{"compound": "rubidium calcium bromide", "space_group": "Pnma", "method": "r²SCAN+rVV10", "averaged Rb self-IFC [N/m]": 25, "averaged Ca self-IFC [N/m]": 85, "averaged Br self-IFC [N/m]": 44}
{"compound": "Cu3Sr2O5", "space_group": "Cmmm", "method": "r²SCAN", "averaged Sr self-IFC [N/m]": 120, "averaged Cu self-IFC [N/m]": 227, "averaged O self-IFC [N/m]": 149}
{"compound": "Zr2HfMg3N6", "space_group": "C2/m", "method": "r²SCAN", "averaged Mg self-IFC [N/m]": 124, "averaged Hf self-IFC [N/m]": 314, "averaged Zr self-IFC [N/m]": 314, "averaged N self-IFC [N/m]": 210}
{"compound": "CuYBaS3", "space_group": "Cmcm", "method": "r²SCAN", "averaged Ba self-IFC [N/m]": 66, "averaged Y self-IFC [N/m]": 137, "averaged Cu self-IFC [N/m]": 59, "averaged S self-IFC [N/m]": 107}
{"compound": "CdSmCsTe3", "space_group": "Cmcm", "method": "r²SCAN+rVV10", "averaged Cs self-IFC [N/m]": 24, "averaged Sm self-IFC [N/m]": 86, "averaged Cd self-IFC [N/m]": 79, "averaged Te self-IFC [N/m]": 80}
{"compound": "MnLiF4", "space_group": "P21/c", "method": "r²SCAN+U", "averaged Li self-IFC [N/m]": 44, "averaged Mn self-IFC [N/m]": 421, "averaged F self-IFC [N/m]": 128}
{"compound": "InBiSe2", "space_group": "R3m", "method": "r²SCAN+rVV10", "averaged Bi self-IFC [N/m]": 76, "averaged In self-IFC [N/m]": 26, "averaged Se self-IFC [N/m]": 60}
{"compound": "Sr2GeAsN", "space_group": "P21/m", "method": "r²SCAN", "averaged Sr self-IFC [N/m]": 85, "averaged Ge self-IFC [N/m]": 201, "averaged As self-IFC [N/m]": 78, "averaged N self-IFC [N/m]": 155}
{"compound": "AgLaCaTe2Se", "space_group": "Cmcm", "method": "r²SCAN+rVV10", "averaged Ag self-IFC [N/m]": 57, "averaged Ca self-IFC [N/m]": 35, "averaged La self-IFC [N/m]": 103, "averaged Te self-IFC [N/m]": 80, "averaged Se self-IFC [N/m]": 81}
{"compound": "Ti3P-type Nb3Si", "method": "r²SCAN", "averaged Nb self-IFC [N/m]": 188, "averaged Si self-IFC [N/m]": 216}
{"compound": "silver aluminium sulfide", "space_group": "Pna21", "method": "r²SCAN", "averaged Ag self-IFC [N/m]": 45, "averaged Al self-IFC [N/m]": 201, "averaged S self-IFC [N/m]": 155}
{"compound": "barium superoxide", "space_group": "P21/c", "method": "r²SCAN", "averaged Ba self-IFC [N/m]": 91, "averaged O self-IFC [N/m]": 251}
{"compound": "ScAgBaS3", "space_group": "P21/m", "method": "r²SCAN", "averaged Ag self-IFC [N/m]": 74, "averaged Ba self-IFC [N/m]": 67, "averaged Sc self-IFC [N/m]": 110, "averaged S self-IFC [N/m]": 96}
{"compound": "Ni2ZrSi2", "space_group": "I4/mmm", "method": "r²SCAN", "averaged Zr self-IFC [N/m]": 129, "averaged Ni self-IFC [N/m]": 172, "averaged Si self-IFC [N/m]": 225}
{"compound": "bismuth tribromide", "space_group": "C2/m", "method": "r²SCAN+rVV10", "averaged Bi self-IFC [N/m]": 113, "averaged Br self-IFC [N/m]": 52}
{"compound": "AcNaPo2", "space_group": "R-3m", "method": "r²SCAN+rVV10", "averaged Na self-IFC [N/m]": 19, "averaged Ac self-IFC [N/m]": 87, "averaged Po self-IFC [N/m]": 59}